orthorhombic Tl4RbBr2Cl3 (space group Immm) / r²SCAN+rVV10 / electron density of states mass 1.2 m_e / effective density of conduction states at 300 K 3.1e+19 per cm³ / distance to the next conduction band 0.19 eV / hole mass 0.76 m_e / hole density of states mass 1.7 m_e / effective density of valence states at 300 K 5.7e+19 per cm³
ScCuZn3 (space group P21/m) / DFT (r2SCAN) / states at the Fermi level per eV per atom of its element (Sc 3d) 0.97 / states at the Fermi level per eV per atom of its element (Cu 3d) 0.081 / states at the Fermi level per eV per atom of its element (Zn 3d) 0.009